At the PBE+U level, cubic BaSrTi2O6 (Fm-3m) (remark: doubtful: the cell and its end members may not have kept one structure) shows an energy of mixing from SrTiO3 and BaTiO3 in the Pm-3m structure of 6.868 meV/atom.